First-principles data

Calculations on Zn2Sn2P3As in C2 with GGA-PBEsol yield a hole mass (harmonic mean over directions) of 0.141 m_e.
With r²SCAN, we obtain for BaBe2PAs in I4mm a hole mass (harmonic mean over directions) of 0.201 m_e.
With r²SCAN, we obtain for MgCd3S2Se2 in R3m a hole mass (harmonic mean over directions) of 0.384 m_e.
With r²SCAN, we obtain for BeMgSi2As4 in I-42m a hole mass (harmonic mean over directions) of 0.252 m_e.
With r2SCAN+D3(BJ), we obtain for HgGa4P4Se in R3m a hole mass (harmonic mean over directions) of 0.326 m_e.
With GGA-PBEsol, we obtain for Hg2CuSbS4 in I-42m a hole mass (harmonic mean over directions) of 0.850 m_e.
With HISS, we obtain for Cs2KRbSeS in I212121 (remark: doubtful) a hole mass (harmonic mean over directions) of 2.259 m_e.
With SOGGA11, we obtain for Zn5S3TeSe in P1 a hole mass (harmonic mean over directions) of 0.365 m_e.
Calculations on Ca2SeF2 in I4/mmm with r²SCAN yield a hole mass (harmonic mean over directions) of 0.717 m_e.
Calculations on CaAg2SeTe in P3m1 with TASK yield a hole mass (harmonic mean over directions) of 0.439 m_e.
Calculations on the cadmium tin selenide Cd4SnSe5 in Imm2 with BEEF-vdW yield a hole mass (harmonic mean over directions) of 1.985 m_e.
Calculations on MgCd3Hg2S6 in P3m1 with N12 yield a hole mass (harmonic mean over directions) of 0.344 m_e, a shear modulus (Hill average) of 18.77 GPa, a Young's modulus (Hill average) of 50.86 GPa, an elastic constant C11 of 85.11 GPa and an elastic constant C12 of 48.60 GPa.